Simulation summary

Q: What does ωB97M-V//ωB97X-D3(BJ) give for gaseous CoCp(vtms) (name: (cyclopentadienyl)(vinyltrimethylsilane)cobalt) (remark: the singlet is spin-contaminated, so the true gap is probably about twice this)?
A: The Eel(S = 0) − Eel(S = 1) is 0.58 eV.